## clean ruthenium (0001) surface, full inhibitor layer of N,N-dimethylaniline (bound by PhNMe2 → C8H10N* + ½ H2), A = 1.57 nm², θ = 1.9 molecules nm⁻²
r2SCAN+rVV10 results
mean length of the N-Ru bonds to the surface: 2.25 Å
mean length of the C-Ru bonds to the surface: 2.24 Å
mean Bader charge of a molecule's largest adsorbed fragment: -0.83 e
change in the cell's dipole moment from the uninhibited surface (positive if its positive end points outward): 1.82 e Å